Calculated properties

* monoclinic gallium sesquioxide, Sn-Mg pair (Sn_Ga–Mg_Ga), charge state +1, total spin 1/2, Ga sites with CN = 6 (avg. Ga–O 2.00 Å) and CN = 6 (avg. 2.00 Å), point group ≈ C1: HSE net unpaired spin on all gallium atoms combined -0.01 electrons, net unpaired spin on all magnesium atoms combined 0.00 electrons, net unpaired spin on all oxygen atoms combined 1.02 electrons, net unpaired spin on all tin atoms combined 0.00 electrons
* GaN (gallium mononitride), vacancy-Mn pair (V_N–Mn_Ga), q = 0, S = 5/2, approximate Cs symmetry: HSE net unpaired spin on all gallium atoms combined 0.14 electrons, net unpaired spin on all manganese atoms combined 4.58 electrons, net unpaired spin on all nitrogen atoms combined 0.28 electrons